compound	case	method	remark	Hirshfeld moment of V [μB]	net spin moment [μB]
V (single atom) / free-standing pristine 1L 1T-TiS₂	transition state for permeation through the layer	r2SCAN+rVV10	the spin state depends on the k-mesh	0.68	0.13